Simulation summary

We ran HSE06 on Zr2MgO5 (space group Cmcm, no. 63) (temperature: 600) and found that its BTE-calculated κ_latt in the direction of easiest heat flow at 600 K (DFT-HSE06) is 5.05 W/(m K), its average lattice thermal conductivity without isotope scattering at 600 K from the Boltzmann transport equation using HSE06 is 4.66 W/(m K), its relative weight of the four-phonon channel in the scattering of phonons that carry heat, from HSE06-based Boltzmann transport at 600 K is 13.6 %, its mean free path above which phonons carry half of the heat at 600 K (Boltzmann transport, HSE06) is 29.4 nm, its κ_lat (a axis, 600 K, HSE06 BTE) is 5.05 W/(m K) and its κph,b (600 K, HSE06 BTE) is 4.04 W/(m K). When Mg2Si5N8 (space group Cc, no. 9) (temperature: 600) is calculated with HSE06, the BTE-calculated κ_latt in the direction of easiest heat flow at 600 K (DFT-HSE06) is 6.63 W/(m K), the average lattice thermal conductivity without isotope scattering at 600 K from the Boltzmann transport equation using HSE06 is 5.39 W/(m K), the relative weight of the four-phonon channel in the scattering of phonons that carry heat, from HSE06-based Boltzmann transport at 600 K is 17.5 %, the mean free path above which phonons carry half of the heat at 600 K (Boltzmann transport, HSE06) is 46.3 nm, the κ_lat (a axis, 600 K, HSE06 BTE) is 5.60 W/(m K) and the κph,b (600 K, HSE06 BTE) is 4.29 W/(m K). When Cu2MgGeTe4 (space group I-42m) (temperature: 600) is calculated with HSE06, the BTE-calculated κ_latt in the direction of easiest heat flow at 600 K (DFT-HSE06) is 2.59 W/(m K), the average lattice thermal conductivity without isotope scattering at 600 K from the Boltzmann transport equation using HSE06 is 2.47 W/(m K), the relative weight of the four-phonon channel in the scattering of phonons that carry heat, from HSE06-based Boltzmann transport at 600 K is 28.3 %, the mean free path above which phonons carry half of the heat at 600 K (Boltzmann transport, HSE06) is 49.0 nm, the κ_lat (a axis, 600 K, HSE06 BTE) is 2.59 W/(m K) and the κph,b (600 K, HSE06 BTE) is 2.59 W/(m K). We ran HSE06 on CaFe2O4-type Y2SrO4 (temperature: 600) and found that its BTE-calculated κ_latt in the direction of easiest heat flow at 600 K (DFT-HSE06) is 3.25 W/(m K), its average lattice thermal conductivity without isotope scattering at 600 K from the Boltzmann transport equation using HSE06 is 2.14 W/(m K), its relative weight of the four-phonon channel in the scattering of phonons that carry heat, from HSE06-based Boltzmann transport at 600 K is 21.0 %, its mean free path above which phonons carry half of the heat at 600 K (Boltzmann transport, HSE06) is 6.4 nm, its κ_lat (a axis, 600 K, HSE06 BTE) is 1.63 W/(m K) and its κph,b (600 K, HSE06 BTE) is 3.25 W/(m K). We ran HSE06 on IrSb2 (space group P21/c) (temperature: 600) and found that its BTE-calculated κ_latt in the direction of easiest heat flow at 600 K (DFT-HSE06) is 11.38 W/(m K), its average lattice thermal conductivity without isotope scattering at 600 K from the Boltzmann transport equation using HSE06 is 10.57 W/(m K), its relative weight of the four-phonon channel in the scattering of phonons that carry heat, from HSE06-based Boltzmann transport at 600 K is 5.8 %, its mean free path above which phonons carry half of the heat at 600 K (Boltzmann transport, HSE06) is 56.6 nm, its κ_lat (a axis, 600 K, HSE06 BTE) is 10.21 W/(m K) and its κph,b (600 K, HSE06 BTE) is 10.98 W/(m K). We ran HSE06 on B1 SrO (temperature: 600) and found that its BTE-calculated κ_latt in the direction of easiest heat flow at 600 K (DFT-HSE06) is 5.21 W/(m K), its average lattice thermal conductivity without isotope scattering at 600 K from the Boltzmann transport equation using HSE06 is 5.22 W/(m K), its relative weight of the four-phonon channel in the scattering of phonons that carry heat, from HSE06-based Boltzmann transport at 600 K is 20.5 %, its mean free path above which phonons carry half of the heat at 600 K (Boltzmann transport, HSE06) is 27.2 nm, its κ_lat (a axis, 600 K, HSE06 BTE) is 5.21 W/(m K) and its κph,b (600 K, HSE06 BTE) is 5.21 W/(m K).